Formula  Space group  Case  Method  Vertical distance above the unrelaxed step edge [Å]  in-plane offset Δx from the unrelaxed step edge in the step-down direction [Å]  Shortest F-Cu interatomic distance [Å]
Cu  Fm-3m  adsorbed atomic F on the (100) surface, surface: vicinal (9 -1 1) (no reconstruction), step-edge direction: [011], terrace width: 11.4 Å, coverage: 1 F per 7.6 Å of step, adsorption site: step, coordination: 1 step-edge Cu  DFT-PBEsol  1.53  0.89  1.80